DFT results

VLiF₆ [C2/m] (+1.2% strain applied along the [001] axis) was studied in r²SCAN+D3(BJ), where its average volume per atom equals 12.4 A^3/atom.